{"formula": "Cl-terminated Si(100)-(2×1) (one Cl per dimer atom)", "case": "etch step (*O)(*Si)(*SiCl)SiCl + HCl(g) → (*O)(*SiCl)SiCl2 + *SiH (HCl breaking the Si-Si back bond; O inserted in one of its back bonds), 1.18 nm² cell", "xc": "r2SCAN+rVV10", "Si-Cl distance at the transition state (a bond that the reaction forms) [Å]": 2.38, "Si-H distance at the transition state (a bond that the reaction forms) [Å]": 2.01, "Cl-H distance at the transition state (a bond that the reaction breaks) [Å]": 1.40, "Si-Si distance at the transition state (a bond that the reaction breaks) [Å]": 2.77, "lower bound on the transition state's imaginary frequency [cm-1]": 601}
{"formula": "α-cristobalite SiO2(101) with 4.9 single silanols per nm²", "case": "etch step (*O)3SiCl + HCl(g) → (*O)2SiCl2 + *OH (HCl breaking the Si-O back bond), 1.63 nm² cell", "xc": "r2SCAN+rVV10", "Si-Cl distance at the transition state (a bond that the reaction forms) [Å]": 2.24, "O-H distance at the transition state (a bond that the reaction forms) [Å]": 0.98, "Cl-H distance at the transition state (a bond that the reaction breaks) [Å]": 2.10, "Si-O distance at the transition state (a bond that the reaction breaks) [Å]": 1.90}
{"formula": "β-Si3N4(0001) with surface group densities of 6.0 nm⁻² for OH and 6.0 nm⁻² for NH", "case": "etch step (*N)2(*NH)Si(OH) + HCl(g) → (*N)2(*NH)SiCl + H2O(g) (HCl replacing OH), 1.50 nm² cell", "xc": "r2SCAN+rVV10", "remark": "the surface is metastable, as it has a lower form", "Si-Cl distance at the transition state (a bond that the reaction forms) [Å]": 2.29, "O-H distance at the transition state (a bond that the reaction forms) [Å]": 0.97, "Cl-H distance at the transition state (a bond that the reaction breaks) [Å]": 2.12, "Si-O distance at the transition state (a bond that the reaction breaks) [Å]": 2.37}
{"formula": "Si0.5Ge0.5(100)-(2×1) with its dimer atoms each bearing one Cl", "case": "etch step (*Ge)(*GeCl)(*Si)SiCl + HCl(g) → (*Ge)(*GeCl)SiCl2 + *SiH (HCl breaking the Si-Si back bond), 1.22 nm² cell", "xc": "r2SCAN+rVV10", "remark": "one random arrangement of the alloy", "Si-Cl distance at the transition state (a bond that the reaction forms) [Å]": 2.86, "Si-H distance at the transition state (a bond that the reaction forms) [Å]": 1.68, "Cl-H distance at the transition state (a bond that the reaction breaks) [Å]": 1.83, "Si-Si distance at the transition state (a bond that the reaction breaks) [Å]": 2.77, "lower bound on the transition state's imaginary frequency [cm-1]": 484}